Calculated properties

[CCSD(T)//ωB97X-D3(BJ)] the gas-phase dissociative ionization e⁻ + CF3SO3H → CF2SO2OH⁺ + F + 2 e⁻, parent molecule: trifluoromethanesulfonic acid (remark: not checked against measurements): thermochemical threshold energy at 0 K = 14.23 eV
[RPBE on r2SCAN geometries] rhodium interstitial in amorphous Ti37Al27C36, relaxed from the largest voids, mean over sites (remark: the same calculation in r2SCAN missed its lab check; a learned potential made the glass; other atoms move most in some hops; some hops don't start from their lowest state; single hops understate the barrier to diffusion): barrier of the easiest single hop = 0.70 eV, solution energy at the easiest hop's saddle (against bulk Rh) = -0.61 eV
[r2SCAN-D4//PBE0-D3(BJ)] the gas-phase reaction Al(Me-amd)Cl2 → Al(CH3NC(CH3)NCH2)Cl2 + H, Me-amd: N,N'-dimethylacetamidinate (remark: not checked against measurements): reaction enthalpy at 298 K = 347.0 kJ/mol
[RPBE//rev-vdW-DF2] adsorbate layer of SiH on NiSi2(111) with Si termination, 1.15 nm² cell (remark: not checked against measurements; the surface itself rearranges): mean formation energy per adsorbate (7.8 per nm², against SiH4(g) and H2(g)) = -0.05 eV
[HSE06 ΔSCF] Al2O3 on In0.5Ga0.5As(110), Ga atom (bonded to 3 As at 2.43 to 2.46 Å; 1.1 Å into the In0.5Ga0.5As from the interface) in a stack (remark: atoms' shifts narrowly missed their lab check; one small model of the interface; the alloy is an ordered stand-in): core-level Ga 2p binding-energy shift (relative to the mean line inside the In0.5Ga0.5As) = 0.35 eV
[PBE0-D3(BJ)//ωB97X-D3(BJ)] the gas-phase dissociation BCl(OtBu) → B(OtBu) + Cl (remark: not checked against measurements): bond dissociation energy at 0 K = 3.38 eV
[HSE06-D3(BJ)//r2SCAN+rVV10] Si(001)-(2×1):H at an in-plane strain of −3.0%, neutral P atom on Si's site, 2.22 nm² cell (remark: r2SCAN+rVV10 missed its lab check; its electronic state is in doubt): segregation energy from the ninth atomic layer to the sixth atomic layer (negative if favourable) = 0.01 eV, segregation energy from the ninth atomic layer to the top atomic layer, with that site's H gone to the gas as ½ H2 (negative if favourable) = -0.65 eV
[optB88-vdW on rev-vdW-DF2 geometries] bare Ta(110), ordered monolayer of the phosphonic acid C10H6F17O3P (R-PO(OH)2 → RPO3H* + ½ H2, R = 1H,1H,2H,2H-perfluorodecyl), 3.26 molecules per nm², 1 per cell (remark: not checked against measurements; noisy by about 0.05 eV): work function of the uncoated surface = 4.97 eV
[RPBE] black P in Cmce: change in relaxed volume from rev-vdW-DF2's = 51.7 %
[r2SCAN on r2SCAN+rVV10 geometries] bare, unpassivated (0001) surface of the α polymorph of Al2O3, N atom (bonded to 2 C and W, and to Al of the surface; one of 2 alike) of intact adsorbed W(NtBu)2(NMe2)2, coverage 0.73 per nm²: Bader charge of N (ground state) = -1.35 e, Bader charge of N (with the core hole, counting its charge) = -1.27 e, adsorbate's gain of Bader electrons with the core hole (which overstates the charge transfer) = 0.17, range of the initial-state N 1s shifts over the like atoms (highest less lowest) = 0.10 eV
[r2SCAN+rVV10] one Fe atom on a free-standing trigonal-prismatic (1H) WS2 monolayer missing two adjacent S atoms from its upper face, at the transition state for passing through: deformation energy of the sheet = 5.06 eV
[r2SCAN] low-density non-crystalline InGaZnO4 (mass density 5.53 g/cm³), Ga atom (bonded to 4 O; 3.51 Å from the defect) at an O vacancy holding two H (charge +2; as one H on metal and a hydroxyl; the missing O was bonded to 1 In, 1 Ga and 1 Zn; nearest metals Zn at 1.9 Å, In at 2.1 Å, Ga at 2.7 Å, Zn at 3.4 Å and Zn at 3.4 Å) (remark: such values missed their lab check; a learned potential made the glass): quadrupole coupling C_Q of ⁷¹Ga = -28.4 MHz, field-gradient asymmetry η = 0.36
[r2SCAN+rVV10] (111) surface of TiN with a full oxygen overlayer where the next nitrogen layer would lie and hydrogen on every third oxygen atom, Cl atom (bonded to Mo, and to Ti of the surface; accepting an H bond from O; one of 2 alike) of intact adsorbed MoCl5, coverage 1.08 per nm² (remark: an idealized termination; may be in another magnetic state; a bond of the surface opens): bond length Cl-Mo = 2.62 Å, bond length Cl-Ti (to the surface) = 2.47 Å, hydrogen-bond length from H to its acceptor (accepted from O) = 2.28 Å, height above the adsorbate-free surface's top heavy atom = 2.5 Å
[r2SCAN+rVV10] Y-Ta co-doped m-HfO2 (P21/c), 6.25 cat% Y and 6.25 cat% Ta, stress-free, one quasi-random Hf28Y2Ta2O64 cell: density = 9.888 g/cm³, effective polar phonon frequency = 341 cm-1
[transition-state theory on optB88-vdW//r2SCAN+rVV10] clean copper (111) surface, reaction Hf(NMe2)4 → C8H23HfN4* + H* (by C-H scission; Hf(NMe2)4 = tetrakis(dimethylamido)hafnium) at a full inhibitor layer of methanesulfonic acid (bound by MeSO3H → CH3SO3* + ½ H2; 5.4 per nm²), 1.48 nm² cell, gas at 10 Pa (remark: not checked against measurements; an inhibitor lifts off the surface, over an unknown barrier; an unconfirmed saddle; includes a rearrangement of the surface; the inhibitors move aside, over an unknown barrier; the reference layer relaxed to a lower form; with estimated vibrations): log10 of the net rate per site in s⁻¹, ignoring competing reactions (150 °C) = -7.0, log10 of the net rate per site in s⁻¹, ignoring competing reactions (250 °C) = -6.7, log10 of the net rate per site in s⁻¹, ignoring competing reactions (350 °C) = -6.4
[transition-state theory on rev-vdW-DF2//r2SCAN+rVV10] clean tungsten (110) surface, reaction [C5H4N]* + Hf(MeCp)2Me(OMe) → Me* + [C5H4N]Hf(MeCp)2(OMe)* (Hf(MeCp)2Me(OMe) = methoxo(methyl)bis(methylcyclopentadienyl)hafnium) at a full inhibitor layer of pyridine (bound by pyridine → C5H4N* + ½ H2; 4.7 per nm²), 1.48 nm² cell, gas at 10 Pa (remark: not checked against measurements; from a constrained structure, not a true saddle; the final products' energy is unknown; with estimated vibrations): log10 of the net rate per site in s⁻¹, ignoring competing reactions (150 °C) = -46.9, log10 of the net rate per site in s⁻¹, ignoring competing reactions (250 °C) = -38.9, log10 of the net rate per site in s⁻¹, ignoring competing reactions (350 °C) = -33.5